wolfram (W) (space group Im-3m) was studied in r2SCAN, where its electronic density of states near the Fermi level (within about 0.4 eV) equals 0.409 states/eV per atom.

Within MACE-MPA-0 (machine-learned potential), intermetallic Fe3Pt2Ni3 (space group P-4m2) is found to have a ΔHf of -0.15 eV per atom.

Neutral antisite Mo on the Hf sublattice (MoHf) (6-fold site) in hafnium molybdenum nitride (HfMoN2) (space group P3) (36-site supercell, all Δμ = 0 relative to the elemental phases) was studied in PET-OMat-S (machine-learned potential), where its formation enthalpy equals 3.16 eV.

Within PET-OMat-S (machine-learned potential), HfTiGe2O8 (space group Immm) is found to have a mixing energy relative to HfGeO4 and TiGeO4 in the Cmmm structure of 3.722 meV atom⁻¹.